{"formula": "ScTe (scandium monotelluride)", "sg": "P4/nmm, No. 129", "case": "neutral tellurium self-interstitial (Teᵢ), 32-atom cell, Sc-rich", "xc": "GGA-PBEsol", "energy of formation [eV]": 5.40}